DFT results

EAM (force field) predicts that Ag3Ta5 (C2/m) has an average volume per atom of 18.2 Å³/atom.